Simulation summary

formula	space group	case	functional	result
ZrSc5Ru8In2	P2/m	-	MACE-MPA-0 (machine-learned potential)	isotropic shear modulus μ (Hill approximation) 65.34 GPa; E_VRH 170.2 GPa; Poisson's ratio from the Hill-averaged bulk and shear moduli 0.302; polycrystalline longitudinal elastic wave velocity vl 5.251 km/s; S-wave velocity of the polycrystalline material 2.796 km/s; Debye temperature (elastic) 363.0 K
CaIn2CdCl6	R3	-	PET-OMAD-S (machine-learned potential)	isotropic shear modulus μ (Hill approximation) 7.41 GPa; E_VRH 20.30 GPa; elastic constant C11 43.35 GPa; elastic constant C12 31.90 GPa; elastic constant C13 19.77 GPa; elastic constant C33 25.14 GPa
NiAg5	Cmmm	-	PET-OMat-S (machine-learned potential)	isotropic shear modulus μ (Hill approximation) 27.07 GPa; E_VRH 74.51 GPa; Poisson's ratio from the Hill-averaged bulk and shear moduli 0.376; polycrystalline longitudinal elastic wave velocity vl 3.695 km/s; S-wave velocity of the polycrystalline material 1.647 km/s; Debye temperature (elastic) 216.9 K
Y3Ru2Au	P4/mmm	-	PET-OMat-S (machine-learned potential)	isotropic shear modulus μ (Hill approximation) 37.06 GPa; E_VRH 98.74 GPa; elastic constant C11 175.0 GPa; elastic constant C12 66.22 GPa; elastic constant C13 63.59 GPa; elastic constant C33 149.1 GPa
Mn2Fe2PtNi3	I4mm	-	PET-OMat-S (machine-learned potential)	isotropic shear modulus μ (Hill approximation) 66.73 GPa; E_VRH 172.4 GPa; elastic constant C11 178.0 GPa; elastic constant C12 82.47 GPa; elastic constant C13 140.1 GPa; elastic constant C33 239.8 GPa
Ta6W5Ru	Immm	-	MACE-MPA-0 (machine-learned potential)	isotropic shear modulus μ (Hill approximation) 114.5 GPa; E_VRH 305.6 GPa; Poisson's ratio from the Hill-averaged bulk and shear moduli 0.335; polycrystalline longitudinal elastic wave velocity vl 5.174 km/s; S-wave velocity of the polycrystalline material 2.577 km/s; Debye temperature (elastic) 335.4 K
CoAu5Al2Bi2	P3m1	-	MACE-MPA-0 (machine-learned potential)	isotropic shear modulus μ (Hill approximation) 7.74 GPa; E_VRH 22.37 GPa; elastic constant C11 90.34 GPa; elastic constant C12 70.48 GPa; elastic constant C13 57.38 GPa; elastic constant C33 70.70 GPa
RuAl2	Fm-3m	on the lattice of PtAl2	MACE-MPA-0 (machine-learned potential)	isotropic shear modulus μ (Hill approximation) 31.89 GPa; E_VRH 87.07 GPa; elastic constant C11 134.5 GPa; elastic constant C12 93.99 GPa; elastic constant C44 43.21 GPa; Poisson's ratio from the Hill-averaged bulk and shear moduli 0.365
Cu8Ga	I4/mmm	-	PET-OMat-S (machine-learned potential)	isotropic shear modulus μ (Hill approximation) 45.25 GPa; E_VRH 122.0 GPa; elastic constant C11 214.7 GPa; elastic constant C12 71.78 GPa; elastic constant C13 117.4 GPa; elastic constant C33 165.9 GPa
MoWCr10	P-1	-	PET-OMat-S (machine-learned potential)	isotropic shear modulus μ (Hill approximation) 111.4 GPa; E_VRH 285.6 GPa; Poisson's ratio from the Hill-averaged bulk and shear moduli 0.282; polycrystalline longitudinal elastic wave velocity vl 6.409 km/s; S-wave velocity of the polycrystalline material 3.530 km/s; Debye temperature (elastic) 506.3 K
GaAl2S3	C2/m	-	SevenNet-0+D3(BJ) (machine-learned potential)	isotropic shear modulus μ (Hill approximation) 13.13 GPa; E_VRH 34.88 GPa; Poisson's ratio from the Hill-averaged bulk and shear moduli 0.329
BaPdO3	P63mc	-	MACE-MPA-0 (machine-learned potential)	isotropic shear modulus μ (Hill approximation) 28.33 GPa; E_VRH 73.74 GPa; elastic constant C11 105.2 GPa; elastic constant C12 40.30 GPa; elastic constant C13 27.93 GPa; elastic constant C33 160.1 GPa
YAuZn2Ge	I4mm	-	PET-OMat-S (machine-learned potential)	isotropic shear modulus μ (Hill approximation) 37.76 GPa; E_VRH 98.68 GPa; elastic constant C11 125.0 GPa; elastic constant C12 64.25 GPa; elastic constant C13 59.48 GPa; elastic constant C33 150.8 GPa
Nb2IrGa3	R-3m	-	PET-OMat-S (machine-learned potential)	isotropic shear modulus μ (Hill approximation) 77.86 GPa; E_VRH 201.4 GPa; elastic constant C11 239.8 GPa; elastic constant C12 82.32 GPa; elastic constant C13 138.7 GPa; elastic constant C33 300.0 GPa
YInOTe2	P4/nmm	-	MACE-MPA-0 (machine-learned potential)	isotropic shear modulus μ (Hill approximation) 18.25 GPa; E_VRH 46.06 GPa; elastic constant C11 95.28 GPa; elastic constant C12 33.91 GPa; elastic constant C13 9.84 GPa; elastic constant C33 35.77 GPa
BaMgAg2Ta2O8	P-3	-	GGA-PBEsol	isotropic shear modulus μ (Hill approximation) 30.13 GPa; E_VRH 81.43 GPa; elastic constant C11 147.3 GPa; elastic constant C12 94.13 GPa; elastic constant C13 54.15 GPa